Simulation summary

amorphous SiO$_{2}$ with a methylated surface, used as a model of SiOCH, having 2.8 Si-CH$_{3}$ and 1.4 OH per square nanometer, reaction Si(OH)(OtBu)3 → C12H27O4Si* + H* (by O-H scission, opening one of the surface's Si-O bonds; Si(OH)(OtBu)3 = tris(tert-butoxy)(hydroxy)silane), cell footprint 1.45 nm², gas pressure set to 10 Pa
functional: transition-state theory on r²SCAN+rVV10
remark: this method missed its lab check on sticking probabilities; a lower path may exist; one patch of a glass that a learned potential made; the slab may have a lower form; with estimated vibrations
log10 of the prefactor of the reaction from the adsorbed state in s⁻¹ at 250 °C: 11.8
log10 of the rate constant from the adsorbed state in s⁻¹ at 250 °C: -1.7

InGaZnO4 [P2/m], Sn on Ga's site next to interstitial H, with its cations ordered, net spin 1 μB at charge +1 and 0 μB at charge 0, in a metastable form at charge 0
functional: HISS
remark: one charge is never the lowest (negative U); the pair isn't bound at some charges; one vibration describes it poorly; such values missed their lab check
Huang–Rhys factor in charge state +1, starting from the geometry of charge state 0: 63
accepting-mode phonon energy ħΩ for charge state +1, along the +1/0 configuration coordinate: 22 meV
accepting-mode phonon energy ħΩ for charge state 0, along the +1/0 configuration coordinate: 26 meV
emission FWHM at 0 K for hole capture in charge state 0: 0.44 eV

Si(110), with one H on each top Si atom, after replacing 7.2 H per nm² by Cl, 1.25 nm² cell
functional: HSE06//r²SCAN+rVV10
remark: r2SCAN+rVV10 missed its lab check on level shifts
highest occupied state of the slab's upper half relative to the vacuum level: -6.19 eV
E$_{LUMO}$ − E$_{vac}$ for the upper half of the slab: -4.59 eV

unsupported (101) nanosheet comprising 8 cationic layers of orthorhombic Pca21-HfO$_{2}$, P ∥ c, 5 H$_{2}$O(ads) per face, 36 Å² cell
functional: r²SCAN+rVV10
remark: not checked against measurements
energy of the parent bulk crystal relative to the bulk monoclinic (P21/c) phase: 44.8 meV per cation